{"compound": "barium strontium yttrium oxide (BaSr2Y6O12)", "space_group": "P-6", "method": "HSE", "computed minimum direct band gap [eV]": 4.43}